Calculated properties

CuAsF6 (copper(I) hexafluoroarsenate) in R-3, no. 148 by r²SCAN => net magnetic moment 0.00 μB per atom
aluminum tantalum nitride (Al3TaN4) in P63/mmc, no. 194 by r²SCAN => net magnetic moment 0.00 μB per atom
Mn3FeRh4PdHg3 in Pmm2 by r²SCAN (remark: the magnetic order is undecided) => net magnetic moment 1.47 μB per atom
barium zirconium oxide (Ba5Zr4O12) in I4/mmm, no. 139 by GGA-PBEsol => net magnetic moment 0.00 μB per atom
Cd15ZnSe16S16 in R3, no. 146 by r²SCAN => net magnetic moment 0.00 μB per atom
Hf3W5Se10Cl6F6 in Amm2, no. 38 by r2SCAN+rVV10 => net magnetic moment 0.00 μB per atom
InTaW8Se6S12 in P63/mmc, no. 194 by r2SCAN+rVV10 => net magnetic moment 0.00 μB per atom
cobalt manganese oxide (Co3Mn4O14) in C2, no. 5 by r2SCAN+U+rVV10 => net magnetic moment 0.00 μB per atom
GeF2 (germanium difluoride) in P212121, no. 19 by r2SCAN+rVV10 => net magnetic moment 0.00 μB per atom
ordered Hf0.4Zr0.6Ge in Pnma, no. 62 by r²SCAN => net magnetic moment 0.00 μB per atom
rhodium tin arsenide (Rh2SnAs) in P21/c, no. 14 by r2SCAN+rVV10 => net magnetic moment 0.00 μB per atom
YAlO3 (yttrium orthoaluminate) in Pbcm, no. 57 by r²SCAN => net magnetic moment 0.00 μB per atom
magnesium nickel scandium telluride (MgNiSc2Te4) in Fd-3m, no. 227 by r2SCAN+rVV10 => net magnetic moment 0.00 μB per atom
In2Cr3O12 in Ia-3d by r²SCAN => net magnetic moment 0.00 μB per atom
Mg3W2Mo2N8H2 in P-3m1, no. 164 by r2SCAN+rVV10 => net magnetic moment 0.00 μB per atom
NiZn in Cmcm by r²SCAN => net magnetic moment 0.00 μB per atom
TlYZnS3 in Cmcm by r²SCAN => net magnetic moment 0.00 μB per atom
GaZrAsO6 in P312, no. 149 by HSE06 => net magnetic moment 0.00 μB per atom
Ra3AcHf2Zr2O12 in Pn-3m, no. 224 by r²SCAN => net magnetic moment 0.00 μB per atom
VW intermetallic in Fd-3m, no. 227 by r²SCAN => net magnetic moment 0.00 μB per atom
ZrSi3S8 in P21/c, no. 14 by r2SCAN+rVV10 => net magnetic moment 0.00 μB per atom
NiZn2 intermetallic in P-62m, no. 189 by r²SCAN => net magnetic moment 0.00 μB per atom
molybdenum cadmium boride (Mo2CdB2) in I-4m2, no. 119 by r²SCAN => net magnetic moment 0.00 μB per atom
silver magnesium tin telluride (Ag2MgSnTe4) in I-42m, no. 121 by r2SCAN+rVV10 => net magnetic moment 0.00 μB per atom